Calculated properties

LDA gives an isolated sheet of NbSSe in R3m (thickness 1 layer) a density of electronic states g(E) within roughly 0.2 eV on either side of the Fermi level of 0.920 states/eV per atom. PBE+D3(BJ) predicts that an isolated sheet of MoSSe in P63mc (3 monolayers) (remark: doubtful) has a VBM depth below vacuum of 3.83 eV.